First-principles data

bare Al(111), surface Al atom (bonded to 9 Al, and to Hf of the adsorbate; level with the adsorbate-free surface's top heavy atom; one of 3 alike) beside the adsorbed product of the step HfCl4 → HfCl3* + Cl*, coverage 0.91 per nm² by r2SCAN ΔSCF on r2SCAN+rVV10 geometries (remark: its lab check passed, but had no case like this; the product may have lower forms) → Al 2p3/2 core-level binding energy relative to E$_{F}$ (calibrated against one experimental peak) 72.43 eV, binding energy offset of the aluminum 2p3/2 photoemission peak from the substrate's own peak -0.22 eV, initial-state contribution to the Al 2p3/2 core-level shift relative to the substrate peak -0.22 eV, final-state relaxation term in BE(Al 2p3/2) − BE(substrate Al 2p3/2) 0.00 eV
gas-phase reaction In(iPr)3 → InH(iPr)2 + propene by r2SCAN-D4//PBE0-D3(BJ) (remark: not checked against measurements) → enthalpy of activation, ΔH‡, at T = 298 K for one step 118.7 kJ/mol